crystal & space group & case & functional & remark & result \\
\hline
AlAsSe & P21/m & - & HSE06+D3 & - & theoretical smallest direct gap 1.883 eV \\
Rb$_{2}$SnTe$_{4}$Zn & I$\bar{4}$2m & -1.5% [001] uniaxial strain & SevenNet-l3i5 (machine-learned potential) & - & energy relative to the unstrained cell 0.946 meV/atom; uniaxial stress, positive in tension -0.542 GPa \\
Ba$_{4}$NaO$_{12}$Ta$_{3}$ & Im$\bar{3}$m & strained +1.5% in shear between [110] and [001] & HSEsol+SOC & - & theoretical smallest direct gap 4.451 eV \\
FGeSr & R$\bar{3}$m & strained +2.25% in shear between [1$\bar{1}$00] and [11$\bar{2}$0] & DSH & - & theoretical smallest direct gap 1.205 eV \\
Pt2In3 & P-3m1 & -3% uniaxial strain along [0001] & r2SCAN & - & volume 20.0 Å³ per atom \\
GaIn$_{4}$Zn$_{3}$Zr$_{8}$ & I4/mmm & - & vdW-DF3-opt2 & - & density of states within about 0.4 eV of the Fermi level 0.723 states/eV per atom \\
Cl$_{2}$O$_{2}$Se & Fdd2 & at a pressure of 2 GPa & r2SCAN+D3(BJ) & doubtful & hole mass (harmonic mean over directions) 2.915 m_e \\
Co3Ni & P-6m2 & at 16 GPa & PBEsol & - & volume 9.8 Å³ per atom \\